RPBE on r2SCAN geometries run on SiO2, recoiling O atom, α-quartz structure, bonded to 2 Si, 180-atom cell at 0 K, kicked about 3° off [10-10], 28° from pointing at a bonded neighbour, on a line that passes 0.8 Å from the Si atom 1.4 Å ahead, one trajectory after a recoil of 35.7 eV (remark: not checked against measurements) finished: trajectory's peak potential energy above that of the defect-free crystal = 23.40 eV